process CoClBr2(g) + e⁻ → CoBr2(g) + Cl⁺(g) + 2e⁻
functional: CCSD(T)//ωB97X-D3(BJ)
remark: not checked against measurements; a large triples correction
0 K thermochemical threshold energy: 14.80 eV

the gas-phase ion-pair formation e⁻ + ReCl5 → ReCl4⁺ + Cl⁻ + e⁻
functional: r2SCAN-D4//ωB97X-D3(BJ)
remark: not checked against measurements
0 K thermochemical threshold energy: 7.26 eV